Calculations on a single Ga-for-Mo substitution 4.6 Å deep in the Mo/Si-terminated (110) slab of tetragonal MoSi2 with rev-vdW-DF2 (remark: this method missed its lab check on pure metals) yield a ΔE for host + GaH3(g) → host with Ga in place of one Mo + 3/2 H2(g) + Mo(s) of 2.54 eV.